Compound, System, Functional, Force pulling the Si atom back toward the surface at 53.76 fs [eV/Å], Force pulling the Si atom back toward the surface at 65.36 fs [eV/Å], Force pulling the Si atom back toward the surface at 77.36 fs [eV/Å], Force pulling the Si atom back toward the surface at 90.86 fs [eV/Å], Force pulling the Si atom back toward the surface at 105.86 fs [eV/Å], Force pulling the Si atom back toward the surface at 120.86 fs [eV/Å]
"Si(100)-(2×1) with 0.5 ML OH and 0.5 ML H, one of each on every dimer, OH on the same side of every dimer in the row", "recoil ejection of Si from the surface, outward normal kick of 14.11 eV, Si site with 4 Si-Si bonds to the surface, 3.26 Å down from the uppermost atom, 1.18 nm² surface cell at 0 K, one trajectory", r2SCAN molecular dynamics, 1.12, 1.01, 0.88, 0.57, 0.28, 0.19